Crystal & Symmetry & Method & Theoretical E_g [eV] \\
\hline
hexagonal ordered Hg0.5Zn0.5Te & #186 & DFT-HSE06 & 0.50 \\